Computed values

Calculations on the second transition state in the aqueous cleavage of the Si-F bond of Si(OH)3-F by water (4 further explicit waters, in pure water, associative path; at this point: H transfer) with B3LYP-D4/C-PCM yield a Si-F distance (bond to the leaving group) of 1.728 Å and a magnitude of the imaginary frequency of 498 cm-1.

With PBEsol ΔSCF on r2SCAN+rVV10 geometries, we obtain for a surface Y atom (bonded to 5 O, and to Cl of the adsorbate; 0.9 Å below the adsorbate-free surface's top heavy atom; one of 3 alike) beside reacted SiMe3Cl (split into C3H9Si (on O and Y) and Cl (on Y)) on bare bixbyite Y2O3(111) (coverage 0.52 per nm²) (remark: its lab check passed, but had no case like this; its calibration, in a metal, may not carry over; other products may be lower; less sure for a transition metal in a compound) a core-level Y 3d5/2 binding energy (from the vacuum level of the adsorbate-free surface, calibrated to one measured line) of 160.92 eV.

Calculations on an extra Sn atom in amorphous SiBCN with 8% H (charge 0, mean over cells) with DFT (r2SCAN) (remark: the glass is a bond-switching model; the guest binds to a flaw of the glass in some cells) yield a Bader charge of Sn (at the start of migration) of 1.14 e, a net spin moment (at the start of migration) of 0.0 μB, a distance from Sn to its nearest atom (at the start of migration) of 2.20 Å and a strain energy of the glass (at the start of migration) of 2.20 eV.

Calculations on a Ga atom (bonded to 5 O; 2.99 Å from the defect) at an O vacancy (charge +2; the missing O was bonded to 1 In and 2 Ga; nearest metals Ga at 1.7 Å, Ga at 2.0 Å, In at 2.5 Å, Ga at 3.0 Å and Ga at 3.0 Å) in amorphous In-Ga mixed oxide with a molar In-to-Ga ratio of 1:2 with LAK on r2SCAN geometries (remark: such values missed their lab check; a learned potential made the glass) yield a quadrupole coupling C_Q of ⁷¹Ga of 8.5 MHz.

Calculations on an O vacancy with added 2 H near the interface of SiO2 on the polar faces of 4H-SiC (5.0 Å into the amorphous SiO2 from interface 1, the Si face, (0001), of 4H-SiC against SiO2) with hybrid DFT (HSE06) (remark: one site in one model; the passivant doesn't stay bonded at the defect; this method missed its lab check) yield an isotropic Si-29 hyperfine coupling of the atom with the most spin (charge state +1) of -818.4 MHz.

With HSE06 on r2SCAN geometries, we obtain for an In atom (bonded to 5 O; 2.94 Å from the defect) at interstitial H (charge -1; as a hydroxyl; nearest metals In at 2.6 Å, In at 2.7 Å, In at 2.7 Å, In at 2.9 Å and In at 2.9 Å) in amorphous In2O3 (remark: such values missed their lab check, which had only other elements; a learned potential made the glass; metals trap two of the electrons, and in HSE06 such forms are almost never as stable as charge +1; includes a lasting rearrangement of the glass) a quadrupole coupling C_Q of ¹¹⁵In of -164 MHz.

Calculations on the band of the umbrella of CH3 bonded to Al (the higher in wavenumber of 2 such; one mode per cell) at the reacting site before the step AlMe2* → AlMe* + Me* (earlier: AlMe3 monomer dissociates at its bond to Me) on bare amorphous InGaZnO4 (1.2 nm² cell) with DFT (PBEsol) (remark: not checked against measurements; one small patch, and a learned potential made the glass; rough, from few k-points) yield an infrared intensity (per cell, summed over both in-plane directions) of 2.1 km/mol.

Calculations on the reaction Se-Se + CH3OH → Se-OCH3 + H-Se of one molecule with one Se-Se bond in glassy GeSe2 (one 2.35 Å bond taken as representative, with the attacked Se bonded to 1 Se and 1 Ge and the leaving Se bonded to 1 Se and 1 Ge at an angle of 100° to the bond) with r2SCAN+rVV10 (remark: not checked against measurements; a learned potential made the glass) yield an energy of the molecule beside the bond before it reacts (relative to the free gas and the empty glass) of -0.47 eV.

With ωB97M-V/C-PCM//B3LYP-D4, we obtain for the aqueous Si(OSiH3)(OH)2-OSiH3 + H3PO4 reaction (Si–O cleavage, SiO2 cluster model) (associative path, 1 extra explicit water, 1 M etchant) (remark: this method missed its lab check) a Gibbs energy barrier at 25 °C (largest rise from the reactants or any minimum reached first) of 82.6 kJ/mol and a log10 of the Eyring rate per bond in s⁻¹ (25 °C, 1 mol/L of etchant) of -1.7.

With DD-PBE0, we obtain for interstitial H in amorphous In-Sn oxide (In:Sn = 5:1) (155-atom sample no. 5) (remark: a learned potential made the glass; not checked against measurements) a transition level below conduction band (+1/-1, between each charge's most stable site, counting only the hydride at -1) of -1.35 eV and a transition level below conduction band (+1/-1, between each charge's most stable site) of -0.99 eV.

With r2SCAN with a full core hole, we obtain for a hydroxyl's O at interstitial H (charge +1) in amorphous In-Zn mixed oxide with a molar In-to-Zn ratio of 1:1 (remark: such values missed their lab check; a learned potential made the glass; some sites aren't minima in HSE06; some sites include a lasting rearrangement of the glass) an onset of the O K-edge absorption (where the cross-section reaches 0.25 Mb, with 1 eV broadening, calibrated to ZnO's measured peak, mean over 28 sites) of 533.16 eV, an onset of the O K-edge absorption (where the cross-section reaches 0.25 Mb, with 1 eV broadening, calibrated to ZnO's measured peak, lowest of 28 sites) of 532.30 eV, an onset of the O K-edge absorption (where the cross-section reaches 0.25 Mb, with 1 eV broadening, calibrated to ZnO's measured peak, highest of 28 sites) of 533.90 eV, a scatter (1σ) of the onset of the O K-edge absorption (over 28 sites) of 0.42 eV, an onset of the O K-edge absorption (where the cross-section reaches 0.25 Mb, with 1 eV broadening, calibrated to ZnO's measured peak, mean over the 9 sites where it's bonded to 2 In and 1 Zn) of 533.07 eV and an onset of the O K-edge absorption (where the cross-section reaches 0.25 Mb, with 1 eV broadening, calibrated to ZnO's measured peak, mean over the 8 sites where it's bonded to 3 In) of 532.86 eV.

With PBE0-D3(BJ)//ωB97X-D3(BJ), we obtain for the gas-phase abstraction Ru(MeCp)2 + H → Ru(cyclo[C(CH2)CHCHCHCH])(MeCp) + H2 (remark: the same calculation in ωB97M-V missed its lab check on transition metals' reaction enthalpies) a reaction enthalpy at 298 K of -41.1 kJ/mol.